First-principles data

Sb at the Cu Σ3 (111)[1-10] symmetric tilt GB (fcc), one solute atom per 0.66 nm² by r2SCAN meta-GGA (remark: this method missed its lab check) -> minimum segregation energy over all sites, relative to a substitutional site in bulk Cu (negative if bound) 0.00 eV